DFT results

| crystal | space group | case | functional | remark | separation of atomic planes 1 and 2 from the top after relaxation [Å] | separation of atomic planes 2 and 3 from the top after relaxation [Å] | separation of atomic planes 3 and 4 from the top after relaxation [Å] |
|---|---|---|---|---|---|---|---|
| Cu$_2$Al$_3$ | P$\bar{3}$m1 | freestanding (11$\bar{2}$0) thin film (t = 0.82 nm), thickness of 4 atomic planes | r²SCAN | - | 2.087 | 2.099 | 2.087 |
| Ni | Fm-3m | free-standing 1.73 nm thick (100) film, 10 atomic layers | PBEsol | - | 1.671 | 1.745 | 1.738 |
| ScAl | Pm$\bar{3}$m | freestanding (111) thin film (t = 1.07 nm), 11 atomic planes thick, aluminum outermost on each side | r²SCAN | - | 0.784 | 0.898 | 1.109 |
| MoP | P-6m2 | free-standing 3.02 nm thick (0001) film, 19 atomic layers, both faces Mo-terminated, with 5.5 F atoms/nm² adsorbed in an ordered layer on the top face | r²SCAN | - | 1.407 | 1.673 | 1.581 |
| TaAs | I4$_1$md | freestanding (001) thin film (t = 2.34 nm), thickness: 16 atomic layers, surfaces: nonequivalent, top termination: Ta | r²SCAN | the relaxation wasn't fully converged; magnetic here, unlike the bulk, perhaps spuriously | 0.746 | 1.997 | 0.976 |